| Formula | Space group | Case | Method | Remark | Result |
|---|---|---|---|---|---|
| Fe4Pt5Ni | P4/mmm | - | DFT (r2SCAN) | - | length of lattice vector a 2.726 Å; lattice parameter c 18.49 Å |
| AuCu5Sn4Bi2 | P3m1 | Ag substituting for Bi (next to 6 Cu), 1 in 6 | DFT (r2SCAN) | - | substitution energy 0.27 eV |
| LaCoBC | P4/nmm, tetragonal | (1 0 0) facet, slab thickness = 9.3 Å | DFT (PBEsol) | - | surface energy per unit area 1.56 J/m^2 |
| RhCu | I41/amd, tetragonal | - | DFT-LDA | - | density of electronic states g(E) within roughly 0.2 eV on either side of the Fermi level 1.379 states/eV per atom; Fermi-surface average of vF 2.209 10⁵ m/s |
| YFBr2 | Immm | sheet, 1 layer | r2SCAN+D3(BJ) | - | energy of cleavage 0.17 J/m^2 |
| ZnO | I4cm, tetragonal | Ni_Zn, 1 out of 16 | DFT (PBEsol) | - | net spin magnetization integrated over the cell 2.074 μ_B; highest spin moment of any atom 1.502 μ_B |
| ordered Ta0.5Nb0.5C | R-3m, rhombohedral | V_C^× (next to 6 Nb), supercell of 32 atoms | DFT (PBEsol) | - | density of electronic states g(E) within roughly 0.4 eV on either side of the Fermi level 0.348 states/eV per atom |
| Sc3TiFe8 | R3m, rhombohedral | V_Fe^× (site 4 of 4), 36-atom simulation cell, with respect to the elemental phases | r2SCAN+rVV10 | doubtful: it includes the strain energy of another functional's geometry | E_f 2.87 eV |